Calculations on tetragonal GePt<sub>5</sub>Zn [P4/mmm] with r²SCAN yield an energy of formation of -0.38 eV/atom.

With r²SCAN, we obtain for tetragonal B<sub>4</sub>BaCo<sub>4</sub> [P4<sub>2</sub>/n] an energy of formation of -0.10 eV/atom.

With r2SCAN+rVV10, we obtain for Li3NdPm2Te6 [C2/m] an energy of formation of -1.53 eV/atom.

Calculations on rhombohedral F<sub>6</sub>Rb<sub>4</sub>Sr [R-3c] with r²SCAN yield an energy of formation of -3.19 eV/atom.

Calculations on rhombohedral Mn<sub>2</sub>Sb<sub>3</sub> [R-3c] with r²SCAN yield an energy of formation of -0.07 eV/atom.

With r²SCAN, we obtain for tetragonal Am<sub>2</sub>Be<sub>2</sub>O<sub>7</sub>Si [P-42<sub>1</sub>m] an energy of formation of -3.14 eV/atom.

With r²SCAN, we obtain for monoclinic Cl<sub>2</sub>Cu<sub>3</sub>F<sub>6</sub>Ru [C2/m] an energy of formation of -1.47 eV/atom.

Calculations on rhombohedral Cl<sub>8</sub>Na<sub>6</sub>Ti [R-3m] with r2SCAN+U yield an energy of formation of -2.04 eV/atom.

With r²SCAN, we obtain for tetragonal Cl<sub>2</sub>O<sub>5</sub>Ra<sub>3</sub>Y<sub>2</sub> [I4/mmm] an energy of formation of -3.26 eV/atom.

With r2SCAN+rVV10, we obtain for trigonal Br<sub>2</sub>SiY<sub>2</sub> [P-3m1] an energy of formation of -1.60 eV/atom.

Calculations on monoclinic Br<sub>2</sub>Te<sub>2</sub>U [C2/m] with r2SCAN+rVV10 yield an energy of formation of -1.14 eV/atom.

With r²SCAN, we obtain for tetragonal F<sub>8</sub>GdHoLi<sub>2</sub> [I-4] an energy of formation of -4.05 eV/atom.